Calculated properties

When orthorhombic SrCuO2 is calculated with HSE06, the cell volume per atom is 13.9 Å³ per atom.
When HfSnSe2Te2 (Pm, #6) (-3% biaxial strain in the (001) plane) is calculated with r2SCAN+D3(BJ), the cell volume per atom is 28.3 Å³ per atom.
When AgCl3 (R-3m, #166) is calculated with optB88-vdW, the cell volume per atom is 26.3 Å³ per atom.
When MgCu2TiS4 (I-4) is calculated with MACE-MPA-0 (machine-learned potential), the cell volume per atom is 20.1 Å³ per atom.
When CoNi4Cu3 (P2/m) (+1% biaxial strain in the (001) plane) is calculated with PBEsol, the cell volume per atom is 10.9 Å³ per atom.
When Y5SiS4 (I4/m, #87) is calculated with r2SCAN, the cell volume per atom is 22.0 Å³ per atom.
We ran MACE-MPA-0 (machine-learned potential) on TaNi7 (P-6m2, #187) and found that its cell volume per atom is 11.7 Å³ per atom.
We ran r2SCAN on TiCoGe (P-62m, #189) and found that its cell volume per atom is 13.5 Å³ per atom.